LDA gives a neutral phosphorus vacancy defect (Vac_P) (site 4 of 5) in ordered GaP0.625As0.375 in R3m, #160 (48-atom cell, from the pure elements) (remark: doubtful: it includes the strain energy of another functional's geometry) an E_form of 3.66 eV.
WC predicts that a neutral aluminum-on-scandium antisite defect (Al_Sc) (site 4 of 4) in AlSc4Y3N8 in P2, #3 (32-atom cell, from the pure elements) (remark: doubtful: it includes the strain energy of another functional's geometry) has an E_form of 2.25 eV.
r2SCAN+D3(BJ)-ATM predicts that a neutral In vacancy in InPO4 in I41/amd (36-atom cell, from the pure elements) (remark: doubtful: it includes the strain energy of another functional's geometry) has an E_form of 10.26 eV.
LDA gives a neutral scandium vacancy defect (Vac_Sc) (5-fold site) in Sc7As2Te2 in Imm2, #44 (33-atom cell, from the pure elements) (remark: doubtful: it includes the strain energy of another functional's geometry) an E_form of 1.74 eV.
r2SCAN predicts that a neutral palladium-on-aluminum antisite defect (Pd_Al) in AlPd2Ba in R-3m, #166 (52-atom cell, from the pure elements) has an E_form of 0.89 eV.
PET-OMAD-S (machine-learned potential) predicts that a neutral selenium vacancy defect (Vac_Se) (site 3 of 4) in ordered Hg0.5Zn0.5Se in P1, #1 (32-atom cell, from the pure elements) has an E_form of 1.68 eV.
HSE06 predicts that a neutral Sr-on-Sb antisite in SrPdSb in P63/mmc (24-atom cell, from the pure elements) (remark: doubtful: it includes the strain energy of another functional's geometry) has an E_form of 2.05 eV.
r2SCAN predicts that neutral carbon in an interstitial position (C_i) in BiSn2In9 in P4/mmm, #123 (24-atom cell, from the pure elements) (remark: doubtful: the cells may differ in a second way, such as a distortion that only some of them made, so their differences needn't come from the stated change) has an E_form of 2.62 eV.